We ran r²SCAN on HSE06 geometries on a Sr-for-Zr substitution complexed with a missing O atom (Sr$_{Zr}$–v$_{O}$) in monoclinic zirconia [P2$_{1}$/c] (charge -1, spin 1/2, on the O site with 3 Zr at a mean 2.09 Å, about C1 symmetry, nucleus: Sr with 6 O at 2.29 to 2.53 Å, part of the defect, 3.78 Å from the atom with the most spin) (remark: the isotropic part lacks core polarization) and found that its isotropic ⁸⁷Sr hyperfine coupling a is -73.5 MHz and its axial ⁸⁷Sr hyperfine coupling b (A∥ = a + 2b) is -6.39 MHz.